Simulation summary

## WC [P-6m2], WC-type structure, under a constant hydrostatic tension of 2 GPa, in tension along [0001], other stresses relaxed, stress and strain counted from the hydrostatic state
r2SCAN results
remark: not checked against measurements; approximate; only a few wavevectors were tested
σ_true at first loss of stability (by phonon softening): 81.9 GPa
tensile ε_eng at instability onset: 12.4 %